| Compound | System | Theory | Remark | Result |
|---|---|---|---|---|
| bare CoSi2(111), ending in a Si-Co-Si trilayer | Pt atom (bonded to 8 C) of intact adsorbed Pt(MeCp)Me3, coverage 0.91 per nm² | r2SCAN ΔSCF on r2SCAN+rVV10 geometries | not checked against measurements; a charge-transfer final state, so the main line may lie higher; less sure for a transition metal in a compound | core-level Pt 4f7/2 binding-energy shift (relative to Pt bonded to 8 C in gaseous Pt(MeCp)Me3, after adding the adsorbate-free surface's work function) -0.11 eV; final-state (screening) part of the Pt 4f7/2 shift (relative to Pt bonded to 8 C in gaseous Pt(MeCp)Me3, after adding the adsorbate-free surface's work function) -2.10 eV |
| α-cristobalite SiO2(101) (4.9 single silanols per nm²) with adsorbed SiF4 | molecular adsorbate, areal density 0.61 nm⁻² | HSE06-D3//r2SCAN+rVV10 | the same calculation in r2SCAN+rVV10 missed its lab check | ΔE_ads (negative means binding) -0.33 eV |
| reactant complex of the gas-phase reaction HfCp2Cl2 + Si(O)(OSiH3)2 → Hf(OSiCl(OSiH3)2)Cp2Cl | singlet; second reactant: a molecular model of a silanone, which is an Si=O; surface modeled: silica | ωB97M-V//ωB97X-D3(BJ) | not checked against measurements | relative enthalpy at 298 K (vs. separated reactants) -80.8 kJ mol⁻¹ |
| GaN in the NaCl (B1) structure containing 8.33% zinc and 8.33% hafnium on the metal sites | zero external stress, random alloy modelled by one Ga40Zn4Hf4N48 SQS | r2SCAN+rVV10 | - | average Bader charge of Ga 1.74 e; average Bader charge of Hf 2.44 e; average Bader charge of Zn 1.20 e; average Bader charge of N -1.76 e |